Simulation summary

TaW4CN4 (space group P-6m2, #187), +3% biaxial strain in the (0001) plane | GGA-PBE | strain normal to the (0001) plane -1.775 %
ScGaAl2O6 (space group P-3m1, #164) | GGA-PBEsol | hole mass (harmonic mean over directions) 0.813 m_e
wurtzite aluminium antimonide | GGA-PBE | bulk modulus 49 GPa; vs measured: AlSb (zincblende, F-43m): bulk modulus = 58 GPa
Hf2ZrMoSi4 (space group Pmmm, #47) | GGA-PBE | volume 16.9 Å³ per atom